tetragonal ScYO2S [P4mm] by r2SCAN meta-GGA → root-mean-square displacement of sulfur along the c axis at 298 K 0.080 Å, square root of the mean-square displacement (MSD) of S along an axis normal to c at 298 K 0.104 Å
Heusler SnMnCu2 by r2SCAN meta-GGA → ΔHf 0.01 eV per atom
CsGdMnSe3 [Cmcm], at 300 K by r²SCAN+rVV10 → median group velocity of heat-carrying phonons along the direction of lowest thermal conductivity 1.0 km s⁻¹, median relaxation time of heat-carrying phonons along the lowest-κ direction 18 ps
tetragonal cobalt manganese chromium oxide CoMnCrO4 [P4122] by r²SCAN+U → vibrational free energy F_vib at T = 50 K 75 meV per atom, vibrational free energy F_vib at T = 100 K 74 meV per atom, vibrational free energy F_vib at T = 200 K 69 meV per atom, vibrational free energy F_vib at T = 298 K 56 meV per atom, vibrational free energy F_vib at T = 600 K -16 meV per atom, vibrational free energy F_vib at T = 1000 K -165 meV per atom
cubic magnesium zinc selenide MgZn7Se8 [F-43m], p-type conduction by r²SCAN+SOC → maximum power factor divided by relaxation time at 300 K 7.3 ×10¹⁰ W/(m K² s), maximum power factor divided by relaxation time at 600 K 24 ×10¹⁰ W/(m K² s), maximum power factor divided by relaxation time at 900 K 42 ×10¹⁰ W/(m K² s)
orthorhombic Y2TeO6 [P212121] by r2SCAN meta-GGA (remark: signs depend on the cell's orientation) → purely electronic Pockels coefficient r63 -0.01 pm/V, purely electronic Pockels coefficient r52 -0.01 pm/V, purely electronic Pockels coefficient r41 -0.01 pm/V
rhombohedral barium titanium oxide Ba2Ti7O16 [R-3], p-type conduction by r²SCAN+SOC → Seebeck coefficient α for a doping density of 1e+18/cm³ at 900 K 841 μV K⁻¹, Seebeck coefficient α for a doping density of 1e+19/cm³ at 900 K 643 μV K⁻¹, Seebeck coefficient α for a doping density of 1e+20/cm³ at 900 K 444 μV K⁻¹, Seebeck coefficient α for a doping density of 1e+21/cm³ at 900 K 246 μV K⁻¹
tetragonal GeSi3 [P-4m2] by r2SCAN meta-GGA (remark: signs depend on the cell's orientation) → piezoelectric strain tensor component d15 -0.2 pC/N, piezoelectric strain tensor component d31 -0.1 pC/N
TlTi2C MAX phase, negative charge carriers (e⁻) by HSE06+SOC → Seebeck coefficient α for a doping density of 1e+18/cm³ at 900 K 24 μV K⁻¹, Seebeck coefficient α for a doping density of 1e+19/cm³ at 900 K 24 μV K⁻¹, Seebeck coefficient α for a doping density of 1e+20/cm³ at 900 K 24 μV K⁻¹, Seebeck coefficient α for a doping density of 1e+21/cm³ at 900 K 23 μV K⁻¹
cubic neodymium indium carbide Nd3InC [Pm-3m] by r²SCAN+SOC (remark: The undoped crystal's own electrons and holes change the coefficient by 10 μV/K or more up to 10²¹ per cm³ at 300 K, up to 10²¹ at 600 K and up to 10²¹ at 900 K, and the second set's often at heavier doping and lower temperature too. Those values hang on the overlap, and on giving electrons and holes the same relaxation time. r2SCAN can close a real gap. In the DFT code and without spin-orbit coupling, HSE06 gives these bands no gap) → S (undoped, τ ∝ 1/DOS, 300 K) 14 μV K⁻¹, S (undoped, τ ∝ 1/DOS, 600 K) 13 μV K⁻¹, S (undoped, τ ∝ 1/DOS, 900 K) -3 μV K⁻¹
orthorhombic TiLaAsO2 [Cmcm] by r²SCAN+SOC (remark: The undoped crystal's own electrons and holes change the coefficient by 10 μV/K or more up to 10¹⁹ per cm³ at 300 K, up to 10²⁰ at 600 K and up to 10²⁰ at 900 K, and the second set's often at heavier doping and lower temperature too. Those values, of which some even have their sign reversed, hang on the overlap, and on giving electrons and holes the same relaxation time. r2SCAN can close a real gap. HSE06 gives these bands a gap of 0.04 eV) → Seebeck coefficient Sc of the undoped material at 300 K -13 μV K⁻¹, Seebeck coefficient Sc of the undoped material at 600 K 4 μV K⁻¹, Seebeck coefficient Sc of the undoped material at 900 K 13 μV K⁻¹
monoclinic strontium phosphide SrP2 [P21/c], p-type conduction by r²SCAN+SOC (remark: The undoped crystal's own electrons and holes change the coefficient by 10 μV/K or more up to 10¹⁸ per cm³ at 900 K, and the second set's often at heavier doping and lower temperature too. Those values hang on the gap, and on giving electrons and holes the same relaxation time. r2SCAN usually makes a gap too narrow. HSE06 gives these bands a gap of 1.44 eV) → Seebeck coefficient α for a doping density of 1e+18/cm³ at 600 K 619 μV K⁻¹, Seebeck coefficient α for a doping density of 1e+19/cm³ at 600 K 422 μV K⁻¹, Seebeck coefficient α for a doping density of 1e+20/cm³ at 600 K 230 μV K⁻¹, Seebeck coefficient α for a doping density of 1e+21/cm³ at 600 K 89 μV K⁻¹
orthorhombic RbLiB2H8 [Cmc21] by r2SCAN meta-GGA → Δa/a (%) per 1% ΔV/V 0.21, Δb/b (%) per 1% ΔV/V 0.50, Δc/c (%) per 1% ΔV/V 0.29
KScSeS [R3m] by r2SCAN meta-GGA → root-mean-square displacement of potassium along the c axis at 298 K 0.112 Å, square root of the mean-square displacement (MSD) of K along an axis normal to c at 298 K 0.125 Å, root-mean-square displacement of scandium along the c axis at 298 K 0.096 Å, square root of the mean-square displacement (MSD) of Sc along an axis normal to c at 298 K 0.089 Å, root-mean-square displacement of selenium along the c axis at 298 K 0.089 Å, square root of the mean-square displacement (MSD) of Se along an axis normal to c at 298 K 0.089 Å
tetragonal Ca2TeF2 [I4/mmm] by r2SCAN meta-GGA → static k value 14.0
triclinic SrGe2O5 [P-1], at a temperature of 300 K by r2SCAN meta-GGA → lattice contribution to the thermal conductivity 4.8 W/m·K, isotope-pure lattice thermal conductivity (LTC) 4.9 W/m·K, lattice contribution to the thermal conductivity with 100 nm grains 3.6 W/m·K, phonon thermal diffusivity 1.9 mm²/s, constant-volume volumetric heat capacity ρc_v 2.56 MJ/(m³ K), anharmonic phonon linewidth as a percentage of phonon frequency (weighted by heat capacity) 2.2
ZnPt3O6 [Cmmm] by HSE06+SOC → undoped electrical conductivity over relaxation time along the a axis at 600 K 9.4e-05 ×10¹⁸ per Ω m s, undoped electrical conductivity over relaxation time along the a axis at 900 K 0.0051 ×10¹⁸ per Ω m s, relaxation-time-normalized electrical conductivity of the undoped crystal parallel to the b axis at 600 K 0.00015 ×10¹⁸ per Ω m s, relaxation-time-normalized electrical conductivity of the undoped crystal parallel to the b axis at 900 K 0.0073 ×10¹⁸ per Ω m s, intrinsic c-axis conductivity normalised by the relaxation time τ at 600 K 0.00076 ×10¹⁸ per Ω m s, intrinsic c-axis conductivity normalised by the relaxation time τ at 900 K 0.058 ×10¹⁸ per Ω m s
BaAgScS3 [P21/m], holes by r²SCAN+SOC (remark: The undoped crystal's own electrons and holes change the coefficient by 10 μV/K or more up to 10¹⁸ per cm³ at 900 K, and the second set's often at heavier doping and lower temperature too. Those values hang on the gap, and on giving electrons and holes the same relaxation time. r2SCAN usually makes a gap too narrow. HSE06 gives these bands a gap of 1.66 eV) → Seebeck coefficient α for a doping density of 1e+18/cm³ at 600 K 612 μV K⁻¹, Seebeck coefficient α for a doping density of 1e+19/cm³ at 600 K 414 μV K⁻¹, Seebeck coefficient α for a doping density of 1e+20/cm³ at 600 K 223 μV K⁻¹, Seebeck coefficient α for a doping density of 1e+21/cm³ at 600 K 56 μV K⁻¹
MgB9N [R-3m], holes by r²SCAN+SOC → maximum power factor divided by relaxation time at 300 K 16 ×10¹⁰ W/(m K² s), maximum power factor divided by relaxation time at 600 K 41 ×10¹⁰ W/(m K² s), maximum power factor divided by relaxation time at 900 K 59 ×10¹⁰ W/(m K² s)
triclinic strontium pyrovanadate (Sr2V2O7) [P-1] by HSE06 hybrid DFT → electronic part of the relative permittivity (εel) 3.49, real part of the refractive index 1.87, refractive index anisotropy (Δn) 0.138, reflectance in the transparent region below the gap 0.092, electronic contribution to the polarizability 17.1 Å³ per formula unit
orthorhombic barium zinc fluoride (BaZnF4) [Cmc21] by r2SCAN meta-GGA → dimensionless Fröhlich coupling strength for electrons 4.76, electron-polaron binding energy Eb 192 meV, polaron mass for electrons 1.8 m_0, average energy of the polar longitudinal-optic modes 38 meV
monoclinic lanthanum titanium niobium oxide LaTiNbO6 [C2] by r2SCAN meta-GGA → C46 -8.1 GPa
orthorhombic silver magnesium fluoride AgMgF3 [Pnma] by r2SCAN meta-GGA → dimensionless Fröhlich coupling strength for electrons 3.39, electron-polaron binding energy Eb 158 meV, polaron mass for electrons 1.0 m_0, average energy of the polar longitudinal-optic modes 44 meV
NiAs-type MnSe [P63/mmc] by HSE06 hybrid DFT → electronic part of the relative permittivity (εel) 8.47, real part of the refractive index 2.91, refractive index anisotropy (Δn) 0.028, reflectance in the transparent region below the gap 0.239, electronic contribution to the polarizability 6.72 Å³ per formula unit [observed: MnSe (Fm-3m): refractive index = 2.83 (extrapolated to infinite wavelength); MnSe (α, Fm-3m): electronic permittivity = 8 (between 0.1 and 1.0 eV, infrared reflectivity dispersion analysis)]
orthorhombic MgB12C2 [Imma] by r2SCAN meta-GGA → electronic part of the relative permittivity (εel) 7.39, ionic contribution to the dielectric constant 4.27, real part of the refractive index 2.72, refractive index anisotropy (Δn) 0.120, reflectance in the transparent region below the gap 0.214, electronic contribution to the polarizability 17.7 Å³ per formula unit
monoclinic CoV2O10P2 [P21/c], at a temperature of 600 K by r²SCAN+U → lattice contribution to the thermal conductivity 2.6 W/m·K, isotope-pure lattice thermal conductivity (LTC) 2.6 W/m·K, lattice contribution to the thermal conductivity with 100 nm grains 2.3 W/m·K, phonon thermal diffusivity 0.83 mm²/s, constant-volume volumetric heat capacity ρc_v 3.19 MJ/(m³ K), anharmonic phonon linewidth as a percentage of phonon frequency (weighted by heat capacity) 4.0
C10H8CdN2O4S [P-421m], electrons by r²SCAN+SOC (remark: The electrons are so heavy that they may hop rather than move in bands, which the calculation assumes) → Seebeck coefficient α for a doping density of 1e+18/cm³ at 300 K -726 μV K⁻¹, Seebeck coefficient α for a doping density of 1e+19/cm³ at 300 K -528 μV K⁻¹, Seebeck coefficient α for a doping density of 1e+20/cm³ at 300 K -329 μV K⁻¹, Seebeck coefficient α for a doping density of 1e+21/cm³ at 300 K -129 μV K⁻¹
orthorhombic lead uranate (PbUO4) [Pbcm], p-type conduction by HSE06+SOC → Seebeck coefficient α for a doping density of 1e+18/cm³ at 300 K 483 μV K⁻¹, Seebeck coefficient α for a doping density of 1e+19/cm³ at 300 K 288 μV K⁻¹, Seebeck coefficient α for a doping density of 1e+20/cm³ at 300 K 115 μV K⁻¹, Seebeck coefficient α for a doping density of 1e+21/cm³ at 300 K 26 μV K⁻¹
L12 Tl3La [Pm-3m] by PBEsol+SOC → plasma frequency 4.6 eV, root-mean-square Fermi velocity 0.55 ×10⁶ m/s, total DOS at the Fermi level (both spins) 0.75 per eV per atom, λep 0.67, transport electron-phonon coupling constant 0.71, phonon energy at 50% of the integrated transport EPC strength λtr 6.9 meV
monoclinic Ga2Ag2GeO6 [C2/m], at a temperature of 600 K by r2SCAN meta-GGA → lattice thermal conductivity along the a axis within a single 100 nm grain 5.5 W/m·K, b-axis lattice thermal conductivity of a single 100 nm grain 5.2 W/m·K, lattice thermal conductivity along the c axis within a single 100 nm grain 5.5 W/m·K
monoclinic silver zinc indium sulfide Ag2ZnIn2S5 [Cm], negative charge carriers (e⁻) by HSE06+SOC → Seebeck coefficient α for a doping density of 1e+18/cm³ at 300 K -271 μV K⁻¹, Seebeck coefficient α for a doping density of 1e+19/cm³ at 300 K -106 μV K⁻¹, Seebeck coefficient α for a doping density of 1e+20/cm³ at 300 K -29 μV K⁻¹
cubic cobalt gallium sulfide Co5GaS8 [F-43m] by r2SCAN meta-GGA (remark: has imaginary modes; may be too low, without LO-TO splitting) → maximum phonon frequency 417 cm-1